First-principles data

Au3Ag3Al2 (P-62m), neutral Au-on-Ag antisite, 24-atom cell by PBEsol -> near-Fermi-level density of states (DOS, window half-width ≈ 0.4 eV) 0.217 states/eV per atom
rhombohedral Mg₃Pd₃In (R3̄m, rhombohedral) by HSE06 -> near-Fermi-level density of states (DOS, window half-width ≈ 0.4 eV) 0.290 states/eV per atom
Pt2S3Se, P substituting for S (site 3 of 3) in a sheet, 1 in 18 by PBEsol -> calculated maximum bandgap in the neighbourhood of the Fermi energy 1.015 eV, calculated E_LUMO − E_HOMO 0.000 eV
monoclinic ordered Hf₁.₅Zr₁.₅PAs (Cm, monoclinic) by HSE06 -> volume per atom 19.7 Å^3/atom
hexagonal BaAlBO₃F₂ (P6₃/m, hexagonal), neutral oxygen monovacancy, 48-atom cell by r2SCAN -> mean radial displacement of the defect's first coordination shell (positive outward) -0.243 angstrom, maximum change in position of a host atom 0.399 angstrom
TaPd6Bi (P4/mmm), neutral Ta vacancy, 32-atom cell, from the pure elements by vdW-DF3-opt1 (remark: doubtful: it includes the strain energy of another functional's geometry) -> formation energy 1.88 eV
stannite Cu₂HgSnSe₄ by M06-HF -> calculated maximum bandgap in the neighbourhood of the Fermi energy 5.529 eV, calculated E_LUMO − E_HOMO 5.529 eV [observed: band gap 0.17 eV (stannite, 300 K, direct)]
tetragonal Pt₅SnP (P4/mmm, tetragonal), neutral platinum monovacancy (12-fold site), 28-atom cell by r2SCAN -> mean radial displacement of the defect's first coordination shell (positive outward) -0.064 angstrom, maximum change in position of a host atom 0.081 angstrom
rhombohedral NpO₂F₂ (R3̄m, rhombohedral), atomically thin sheet, 1 layer by rVV10 -> calculated band-gap energy 0.27 eV
triclinic Ag₄Al₇ (P1, triclinic), neutral aluminum antisite on the silver site (site 3 of 4), 33-atom cell by r2SCAN+rVV10 -> near-Fermi-level density of states (DOS, window half-width ≈ 0.4 eV) 0.296 states/eV per atom
trigonal Fe₂Te (P3̄m1, trigonal), atomically thin sheet, 1 layer by rVV10 -> near-Fermi-level density of states (DOS, window half-width ≈ 0.2 eV) 1.022 states/eV per atom, spin polarization near the Fermi level -33.16 %, highest spin magnetic moment among all atomic sites 2.150 μ_B, element-resolved orbital moment for the most magnetic element 0.044 μ_B
ZrWMoS₆, neutral molybdenum antisite on the sulfur site (next to 2 Mo and 1 W) in a sheet, 27-atom cell, from the pure elements by PBEsol -> formation energy 3.56 eV